* monoclinic CSi11 (C2): r²SCAN (remark: doubtful) me* 0.31 m_0